First-principles data

A Fe dopant on a Pd site in rhombohedral BaPdAg2In4 [R-3m, no. 166] (site fraction 1/4) was studied in BEEF-vdW, where its average DOS within approximately ±0.4 eV of the Fermi level equals 0.435 states/eV per atom, its spin polarization around the Fermi energy equals -3.10 % and its max. atomic spin moment ms equals 2.332 μ_B.
Within MS0, a N dopant on a C site (next to 3 Hf and 3 W) in trigonal HfWNbC3 [P3m1, no. 156] (doped with 16.7% nitrogen) is found to have an average DOS within approximately ±0.4 eV of the Fermi level of 0.319 states/eV per atom.
A neutral Se vacancy (6-fold site) in a sheet of Sb3Se4 (28-atom cell) was studied in LDA (remark: doubtful: the average over energy may be far from the value at the Fermi level itself, and can even change the other way), where its average DOS within approximately ±0.4 eV of the Fermi level equals 0.247 states/eV per atom.
A Pt dopant on a Sc site in rock-salt ScSe [Fm-3m, no. 225] (site fraction 1/16) was studied in optB86b-vdW, where its average DOS within approximately ±0.4 eV of the Fermi level equals 0.609 states/eV per atom.
A Cu dopant on a Pt site in A15 Nb3Pt (site fraction 1/8) was studied in HSEsol, where its average DOS within approximately ±0.4 eV of the Fermi level equals 0.777 states/eV per atom.
monoclinic Fe5Al6 [C2/m, no. 12] was studied in vdW-DF2, where its average DOS within approximately ±0.4 eV of the Fermi level equals 0.852 states/eV per atom, its spin polarization around the Fermi energy equals -34.85 % and its max. atomic spin moment ms equals 1.929 μ_B.
The neutral Al vacancy (site 2 of 3) in tetragonal Fe4CoAl5 [P4/mmm, no. 123] (simulation box of 40 atoms) was studied in SOGGA (remark: doubtful), where its average DOS within approximately ±0.4 eV of the Fermi level equals 0.957 states/eV per atom, its spin polarization around the Fermi energy equals -8.73 %, its total spin moment ms of the cell equals 6.33 μ_B and its max. atomic spin moment ms equals 1.792 μ_B.
Within PBEsol, the neutral Pt self-interstitial in hexagonal La3Pt2NiZn3 [P-62m, no. 189] (simulation box of 27 atoms) is found to have an average DOS within approximately ±0.4 eV of the Fermi level of 0.609 states/eV per atom.